First-principles data

formula & case & functional & remark & result \\
\hline
the reaction Ti(CH3CH(CH3)OH)(CH3CH(CH3)O)2(NH)* → Ti(CH3CH(CH3)O)2(NH)* + CH3CH(CH3)OH* on N/Ti-terminated TiN(100) & - & harmonic transition-state theory on rev-vdW-DF2 & this method missed its lab check on barriers & log10 k$_{fwd}$ (s⁻¹) at 200 °C 7.6; log10 k$_{fwd}$ (s⁻¹) at 300 °C 8.5; log10 k$_{fwd}$ (s⁻¹) at 400 °C 9.2; log10 of the reverse reaction rate per site in s⁻¹ at unit coverages and 300 °C 10.8 \\
CH$_2$CCC + O → CHCCC + OH reaction with all species adsorbed on Ru(0001) & - & harmonic transition-state theory on r²SCAN+rVV10//rev-vdW-DF2 & the same calculation in rev-vdW-DF2 missed its lab check on barriers & log₁₀(k$_1$/s⁻¹), forward step, per site with θ = 1 for each adsorbed reactant, T = 200 °C -4.2; log₁₀(k$_1$/s⁻¹), forward step, per site with θ = 1 for each adsorbed reactant, T = 300 °C -1.0; log₁₀(k$_1$/s⁻¹), forward step, per site with θ = 1 for each adsorbed reactant, T = 400 °C 1.2; log10 of the reverse reaction rate per site in s⁻¹ at unit coverages and 300 °C 3.3 \\
AlF$_2$I* dissociation to AlFI* + F* on the (110) face of the γ phase of TiAl, Al-terminated & - & harmonic transition-state theory on r²SCAN+rVV10//rev-vdW-DF2 & the same calculation in rev-vdW-DF2 missed its lab check on barriers; the slab's lower magnetic state isn't used & log10 k$_{fwd}$ (s⁻¹) at 200 °C 5.0; log10 k$_{fwd}$ (s⁻¹) at 300 °C 6.4; log10 k$_{fwd}$ (s⁻¹) at 400 °C 7.4; log10 of the reverse reaction rate per site in s⁻¹ at unit coverages and 300 °C 10.4; log10 of the reaction probability per incident gas molecule at 300 °C 0.0 \\
reaction Rh(EtCp)(chd)* → Rh(EtCp)* + chd* on Rh(111) & chd: 1,3-cyclohexadiene & harmonic transition-state theory on optB88-vdW//rev-vdW-DF2 & the same calculation in rev-vdW-DF2 missed its lab check on barriers; a much lower path may exist; DFT didn't follow the whole path & log10 k$_{fwd}$ (s⁻¹) at 200 °C -7.5; log10 k$_{fwd}$ (s⁻¹) at 300 °C -3.9; log10 k$_{fwd}$ (s⁻¹) at 400 °C -1.4; log10 of the reverse reaction rate per site in s⁻¹ at unit coverages and 300 °C -22.1; log10 of the reaction probability per incident gas molecule at 300 °C -8.3 \\
the reaction SiI* → I* + Si* on Co/Si-terminated CoSi(100) & - & harmonic transition-state theory on rev-vdW-DF2 & this method missed its lab check on barriers & log10 k$_{fwd}$ (s⁻¹) at 200 °C 10.3; log10 k$_{fwd}$ (s⁻¹) at 300 °C 10.7; log10 k$_{fwd}$ (s⁻¹) at 400 °C 10.9; log10 of the reverse reaction rate per site in s⁻¹ at unit coverages and 300 °C 12.0 \\
the reaction SiH4* + Cl* → SiH3* + HCl* on Si-terminated C54-TiSi2(111) & - & harmonic transition-state theory on RPBE//rev-vdW-DF2 & a pose with a barely broken bond is lower & log₁₀(k$_1$/s⁻¹), forward step, per site with θ = 1 for each adsorbed reactant, T = 200 °C -1.7; log₁₀(k$_1$/s⁻¹), forward step, per site with θ = 1 for each adsorbed reactant, T = 300 °C 0.4; log₁₀(k$_1$/s⁻¹), forward step, per site with θ = 1 for each adsorbed reactant, T = 400 °C 1.9 \\
reaction Ni(Me-amd)* → Ni* + Me-amd* on Ni/Si-terminated NiSi(111) & Me-amd: N,N'-dimethylacetamidinate & harmonic transition-state theory on optB88-vdW//rev-vdW-DF2 & the same calculation in rev-vdW-DF2 missed its lab check on barriers & log10 k$_{fwd}$ (s⁻¹) at 200 °C 5.8; log10 k$_{fwd}$ (s⁻¹) at 300 °C 6.9; log10 k$_{fwd}$ (s⁻¹) at 400 °C 7.7; log10 of the reverse reaction rate per site in s⁻¹ at unit coverages and 300 °C 7.2 \\
dissociation of adsorbed CH$_2$C into CHC* and H* on Al-terminated Al$_3$Ta(110) & - & harmonic transition-state theory on rev-vdW-DF2 & this method missed its lab check on barriers & log10 k$_{fwd}$ (s⁻¹) at 200 °C 1.2; log10 k$_{fwd}$ (s⁻¹) at 300 °C 3.3; log10 k$_{fwd}$ (s⁻¹) at 400 °C 4.8; log10 of the reverse reaction rate per site in s⁻¹ at unit coverages and 300 °C 9.1 \\
elementary step *Al(CH$_3$)$_3$ + *MoO$_2$Cl$_2$ → *Al(CH$_3$)$_3$Cl + *MoO$_2$Cl on the Mo(111) surface & - & harmonic transition-state theory on optB88-vdW//rev-vdW-DF2 & the same calculation in rev-vdW-DF2 missed its lab check on barriers; only an estimate, as no saddle converged & log₁₀(k$_1$/s⁻¹), forward step, per site with θ = 1 for each adsorbed reactant, T = 200 °C -8.4; log₁₀(k$_1$/s⁻¹), forward step, per site with θ = 1 for each adsorbed reactant, T = 300 °C -4.7; log₁₀(k$_1$/s⁻¹), forward step, per site with θ = 1 for each adsorbed reactant, T = 400 °C -2.1; log10 of the reverse reaction rate per site in s⁻¹ at unit coverages and 300 °C 1.2 \\
Co(C$_2$H$_5$)Cl(ads) → CoCl(ads) + C$_2$H$_5$(ads) on mixed-terminated (Al/Co) CoAl(110) & - & harmonic transition-state theory on optB88-vdW//rev-vdW-DF2 & the same calculation in rev-vdW-DF2 missed its lab check on barriers; the program warned about an electronic state & log10 k$_{fwd}$ (s⁻¹) at 200 °C 10.0; log10 k$_{fwd}$ (s⁻¹) at 300 °C 10.3; log10 k$_{fwd}$ (s⁻¹) at 400 °C 10.6; log10 of the reverse reaction rate per site in s⁻¹ at unit coverages and 300 °C 8.6 \\
the reaction CCHCHCCCO* → CCHCHCC* + CO* on Ir(211) & - & harmonic transition-state theory on r²SCAN+rVV10//rev-vdW-DF2 & the same calculation in rev-vdW-DF2 missed its lab check on barriers & log10 k$_{fwd}$ (s⁻¹) at 200 °C 10.2; log10 k$_{fwd}$ (s⁻¹) at 300 °C 10.8; log10 k$_{fwd}$ (s⁻¹) at 400 °C 11.3; log10 of the reverse reaction rate per site in s⁻¹ at unit coverages and 300 °C -3.5 \\
bond cleavage in CH$_3$CH$_2$CH$_2$* yielding CH$_3$CHCH$_2$* + H* on ε-TaN(10-11) terminated by N atoms & - & harmonic transition-state theory on rev-vdW-DF2 & this method missed its lab check on barriers & log10 k$_{fwd}$ (s⁻¹) at 200 °C 11.0; log10 k$_{fwd}$ (s⁻¹) at 300 °C 11.4; log10 k$_{fwd}$ (s⁻¹) at 400 °C 11.7; log10 of the reverse reaction rate per site in s⁻¹ at unit coverages and 300 °C 3.5 \\
reaction Al(acac)Cl2* → Al(acac)Cl* + Cl* on Al-terminated θ-CuAl2(001) & acac: acetylacetonate & harmonic transition-state theory on rev-vdW-DF2 & this method missed its lab check on barriers; an adsorbate has partly split & log10 k$_{fwd}$ (s⁻¹) at 200 °C 9.7; log10 k$_{fwd}$ (s⁻¹) at 300 °C 10.2; log10 k$_{fwd}$ (s⁻¹) at 400 °C 10.6 \\
WCl$_6$ + B → WCl$_5$ + BCl reaction with all species adsorbed on W(110) & - & harmonic transition-state theory on optB88-vdW//rev-vdW-DF2 & the same calculation in rev-vdW-DF2 missed its lab check on barriers; only an estimate, as no saddle converged; further bonds break past the saddle & log₁₀(k$_1$/s⁻¹), forward step, per site with θ = 1 for each adsorbed reactant, T = 200 °C 6.1; log₁₀(k$_1$/s⁻¹), forward step, per site with θ = 1 for each adsorbed reactant, T = 300 °C 7.3; log₁₀(k$_1$/s⁻¹), forward step, per site with θ = 1 for each adsorbed reactant, T = 400 °C 8.1; log10 of the reverse reaction rate per site in s⁻¹ at unit coverages and 300 °C -20.9 \\
reaction Mo((CH3)3CN)2(N(CH3)2)2* → Mo((CH3)3CN)2(CH3NCH2)(N(CH3)2)* + H* on Si-terminated hexagonal MoSi2(10-11) & - & harmonic transition-state theory on rev-vdW-DF2 & this method missed its lab check on barriers; further bonds break past the saddle & log10 k$_{fwd}$ (s⁻¹) at 200 °C 3.4; log10 k$_{fwd}$ (s⁻¹) at 300 °C 5.1; log10 k$_{fwd}$ (s⁻¹) at 400 °C 6.3; log10 of the reverse reaction rate per site in s⁻¹ at unit coverages and 300 °C -1.4; log10 of the reaction probability per incident gas molecule at 300 °C -0.1 \\
H$_2$* + F* → HF* + H* on the Si-terminated IrSi(011) surface (b < a < c) & - & harmonic transition-state theory on r²SCAN+rVV10//rev-vdW-DF2 & the same calculation in rev-vdW-DF2 missed its lab check on barriers & log₁₀(k$_1$/s⁻¹), forward step, per site with θ = 1 for each adsorbed reactant, T = 200 °C -5.2; log₁₀(k$_1$/s⁻¹), forward step, per site with θ = 1 for each adsorbed reactant, T = 300 °C -2.6; log₁₀(k$_1$/s⁻¹), forward step, per site with θ = 1 for each adsorbed reactant, T = 400 °C -0.9; log10 of the reverse reaction rate per site in s⁻¹ at unit coverages and 300 °C 7.8 \\